Computed values

PBEsol0 gives HgCdSeTe [No. 160] a calculated lowest direct band-gap energy E_dir of 0.639 eV.